DFT results

formula, system, method, remark, magnesium-25 quadrupole coupling constant eQV_zz/h [MHz], Voronoi atomic spin population ρ [electrons]
rock-salt MgO, "S_O, charge +3, spin 1/2, about C1 symmetry, nucleus: Mg with 5 O at 1.91 to 2.17 Å and 1 S at 2.35 Å, 2.35 Å from the atom with the most spin", DD-PBE0 on HSE06 geometries, this charge is never the stable one, -4.45, 0.009